We ran DFT-PBE on fcc titanium and found that its density of states within about 0.2 eV of the Fermi level is 1.643 states/eV per atom and its mean Fermi velocity is 3.548 10⁵ m/s.
When the (001) face of molybdenum (Mo) (Im3̄m) (9.5 Å thick film) is calculated with DFT-PBE, the density of states within about 0.2 eV of the Fermi level is 0.978 states/eV per atom.
We ran DFT-r2SCAN on RuNiGe₂ (P2₁) (remark: doubtful) and found that its density of states within about 0.2 eV of the Fermi level is 0.170 states/eV per atom.
When TiSnS₂Se₂ (Pm) is calculated with PBE+D3(BJ), the density of states within about 0.2 eV of the Fermi level is 0.236 states/eV per atom.
We ran DFT-PBE on the (110) surface of TaCoSb (F-43m) (4.2 Å film) and found that its density of states within about 0.2 eV of the Fermi level is 0.655 states/eV per atom, its spin polarisation near the Fermi level is 6.81 % and its largest spin moment on one atom is 0.393 μB.
We ran r²SCAN+rVV10 on a (100)-oriented PdNiGaAs surface (Pmn2₁) (5.2 Å thick film) and found that its density of states within about 0.2 eV of the Fermi level is 0.574 states/eV per atom.
We ran DFT-r2SCAN on a (101̄0)-oriented ScRuGe surface (P6̄2m) (17.8 Å thick film) and found that its density of states within about 0.2 eV of the Fermi level is 0.425 states/eV per atom.
We ran r²SCAN+rVV10 on the (110) surface of B2 TiRu (Pm-3m) (12.9 Å film) and found that its density of states within about 0.2 eV of the Fermi level is 0.567 states/eV per atom.
We ran DFT-PBEsol on the (111) face of rubidium hexabromoantimonate(IV) (Rb₂SbBr₆) (Fm3̄m) (6.1 Å thick film) and found that its density of states within about 0.2 eV of the Fermi level is 0.326 states/eV per atom.
When the (100) surface of NiCu6 (C2/m) (8.4 Å film) is calculated with MS2 (remark: doubtful: the k-mesh, or the interpolation on it, may be too coarse), the density of states within about 0.2 eV of the Fermi level is 0.447 states/eV per atom.
We ran DFT (LDA) on the (10-11) surface of NiAl4 (R-3m) (7.3 Å film) and found that its density of states within about 0.2 eV of the Fermi level is 0.467 states/eV per atom.
We ran revPBE on the (0001) surface of Ni3S2 (R32) (9.3 Å film) and found that its density of states within about 0.2 eV of the Fermi level is 1.014 states/eV per atom.
When a (001) slab of chromium metal (Cr) (ca. 10 Å thick, outermost chromium exchanged for nickel) is calculated with DFT-r2SCAN (remark: doubtful), the density of states within about 0.2 eV of the Fermi level is 0.533 states/eV per atom, the spin polarisation near the Fermi level is 25.62 % and the largest spin moment on one atom is 2.359 μB.
When a (110)-oriented B2 iron monoaluminide surface (8.1 Å thick film) is calculated with DFT-PBEsol, the density of states within about 0.2 eV of the Fermi level is 0.985 states/eV per atom, the spin polarisation near the Fermi level is -58.67 % and the largest spin moment on one atom is 2.178 μB.
We ran DFT-PBEsol on the (001) face of cuprostibite (dicopper antimonide) (12.3 Å thick film) and found that its density of states within about 0.2 eV of the Fermi level is 0.406 states/eV per atom.
When the (101̄1) face of GST124 (GeSb₂Te₄) (R3̄m) (7.3 Å thick film) is calculated with DFT (LDA) (remark: doubtful: the average over energy may be far from the value at the Fermi level itself, and can even change the other way), the density of states within about 0.2 eV of the Fermi level is 0.541 states/eV per atom.
We ran vdW-DF-cx on a (112̄0)-oriented TiHfCN surface (R3m) (6.3 Å thick film) and found that its density of states within about 0.2 eV of the Fermi level is 0.441 states/eV per atom.
We ran r²SCAN+rVV10 on a 2D form of HfVS₄ (P2/c) (2-layer slab) and found that its density of states within about 0.2 eV of the Fermi level is 0.351 states/eV per atom, its spin polarisation near the Fermi level is 96.65 % and its largest spin moment on one atom is 1.198 μB.
When a 2D form of W₂MoReS₈ (Pm) (2-layer slab) is calculated with PBE+D3(BJ), the density of states within about 0.2 eV of the Fermi level is 0.449 states/eV per atom.
We ran PBE+D3(BJ) on AuCuSb₂ (P3̄m1) and found that its density of states within about 0.2 eV of the Fermi level is 0.422 states/eV per atom and its mean Fermi velocity is 8.101 10⁵ m/s.
We ran DFT-PBEsol on the (10-10) surface of MnPdGe (P-62m) (4.1 Å film) and found that its density of states within about 0.2 eV of the Fermi level is 0.599 states/eV per atom, its spin polarisation near the Fermi level is -28.94 % and its largest spin moment on one atom is 3.730 μB.
When the (100) surface of WGeSi (I4mm) (8.2 Å film) is calculated with revPBE, the density of states within about 0.2 eV of the Fermi level is 0.555 states/eV per atom.
When rhombohedral bismuth is calculated with DFT-PBE (remark: doubtful), the density of states within about 0.2 eV of the Fermi level is 0.056 states/eV per atom.
When the (101) surface of Th2Al (I4/mcm) (6.7 Å film) is calculated with DFT-PBEsol, the density of states within about 0.2 eV of the Fermi level is 1.421 states/eV per atom.
We ran DFT-PBEsol on GaAlNAs (P3m1) and found that its density of states within about 0.2 eV of the Fermi level is 0.146 states/eV per atom and its mean Fermi velocity is 4.366 10⁵ m/s.
When a (100)-oriented C38-type manganese aluminum germanide surface (9.6 Å thick film) is calculated with DFT-PBEsol, the density of states within about 0.2 eV of the Fermi level is 0.558 states/eV per atom, the spin polarisation near the Fermi level is -13.22 % and the largest spin moment on one atom is 2.522 μB.
When a (110)-oriented W₆C₅ surface (C2/m) (8.7 Å thick film) is calculated with DFT (LDA), the density of states within about 0.2 eV of the Fermi level is 0.379 states/eV per atom.
When a (001)-oriented Co₂Ni₃ surface (Immm) (12.2 Å thick film) is calculated with DFT (LDA), the density of states within about 0.2 eV of the Fermi level is 1.301 states/eV per atom, the spin polarisation near the Fermi level is -75.40 % and the largest spin moment on one atom is 1.825 μB.
When the (010) surface of ZrTiC2 (Pmmn) (7.2 Å film) is calculated with DFT (LDA), the density of states within about 0.2 eV of the Fermi level is 0.331 states/eV per atom.
When a (001)-oriented NaCl-type cadmium selenide surface (14.3 Å thick film) is calculated with DFT (LDA) (remark: doubtful), the density of states within about 0.2 eV of the Fermi level is 0.203 states/eV per atom.
We ran RPBE on the (110) face of lanthanum monoxide (LaO) (Fm3̄m) (10.8 Å thick film) and found that its density of states within about 0.2 eV of the Fermi level is 0.583 states/eV per atom.
When a (111)-oriented L12 AlCu₃ surface (8.5 Å thick film) is calculated with DFT (LDA) (remark: doubtful), the density of states within about 0.2 eV of the Fermi level is 0.392 states/eV per atom.